Calculated properties

Ca₄S₃OCl₄ in C2 was studied in rev-vdW-DF2, where its formation energy equals -2.11 eV/atom. Within HSE06, Ca3PBr2Cl in P4/mmm is found to have an elastic Debye temperature of 326.5 K. A film, in (112̄0) orientation, of La₂PtPd intermetallic (slab thickness ca. 8 Å, Miller indices {110} referred to the underlying cubic lattice) was studied in rev-vdW-DF2, where its work function equals 3.53 eV. A neutral Pd vacancy (11-fold site) in Pd5SnGe in P4/mmm (28-atom cell, from the pure elements) was studied in BEEF-vdW (remark: doubtful: it includes the strain energy of another functional's geometry), where its formation energy equals 1.09 eV. Sb2Se2Te in R3m was studied in rVV10, where its computed widest gap near the Fermi level equals 0.275 eV and its computed gap between filled and empty levels equals 0.275 eV. An iron-for-nickel substitution in La₂YNi intermetallic in P4mm (1/8 substitution) was studied in r²SCAN, where its substitution energy equals 1.59 eV. The (101) facet of ZrBi intermetallic in P4/nmm (thickness t = 13.4 Å) was studied in HSE06 (remark: doubtful: it includes the strain energy of another functional's geometry), where its surface energy equals 1.07 J/m2. Within r²SCAN, Nb₄Si₄BiSb₃ in I4mm is found to have a volume of 18.6 Å³/atom. Si substituting for Al in RuNiGaAl in Pmmm (1 in 8) was studied in rev-vdW-DF2 (remark: doubtful: it includes the strain energy of another functional's geometry), where its substitution energy equals 0.64 eV. Within r²SCAN, a neutral hydrogen interstitial defect in In₃Ga₄AlAs₈ (indium gallium aluminum arsenide) in Amm2 (relative to the pure elements, supercell of 32 atoms) (remark: doubtful) is found to have a formation energy of 1.70 eV. CoPdNi in C2/m was studied in PBEsol, where its density of states within about 0.2 eV of the Fermi level equals 0.938 states/eV per atom, its spin polarisation near the Fermi level equals -69.61 %, its shear modulus (Hill average) equals 94.40 GPa, its Young's modulus (Hill average) equals 247.3 GPa, its largest spin moment on one atom equals 1.887 μB and its Poisson's ratio (Hill average) equals 0.310. Within PBEsol, pucherite (bismuth vanadate) is found to have a formation energy of -1.96 eV/atom. Within r²SCAN, the (100) facet of NaAcPb₂S₄ (sodium actinium lead sulfide) in I4/mmm (thickness t = 14.8 Å) is found to have an electron affinity of 3.04 eV. YAgOSe(112̄0) in R3̄m (thickness t = 3.9 Å) was studied in HSE06, where its computed smallest direct gap equals 2.380 eV. Within r²SCAN, the (110) facet of RbKCdO₂ (rubidium potassium cadmium oxide) in I4mm (thickness t = 11.3 Å) is found to have a computed band gap of 2.05 eV. Within HSE06, Hf2TaMoSi2 in Pmn21 is found to have a density of states within about 0.4 eV of the Fermi level of 0.197 states/eV per atom.